Calculated properties

* Ag3CoCl2F6 [P-1]: r2SCAN+U mean electron effective mass 3.30 m_e